Calculated properties

| Crystal | Symmetry | Theory | Splitting of the top two valence bands [eV] |
|---|---|---|---|
| RbBaNbS<sub>4</sub> | P2<sub>1</sub>/m | r2SCAN+rVV10 | 0.00 |
| Ba<sub>3</sub>Br<sub>2</sub>F<sub>4</sub> | I4/mmm | DFT (r2SCAN) | 0.00 |